{"formula": "bare Cu(100) slab", "case": "surface Cu atom (bonded to 8 Cu, and to C of the adsorbate; 0.1 Å above the adsorbate-free surface's top heavy atom; one of 2 alike) beside reacted InMe3 (split into CH3In (on Cu) and 2 × CH3 (on Cu)), surface coverage 0.99 nm⁻²", "xc": "PBEsol ΔSCF on r2SCAN+rVV10 geometries", "remark": "its lab check passed, but had no case like this; other products may be lower", "Cu 2p3/2 binding energy (referenced to the Fermi level, calibrated to one measured line) [eV]": 932.63, "Cu 2p3/2 chemical shift referenced to the substrate's own Cu 2p3/2 line [eV]": -0.18}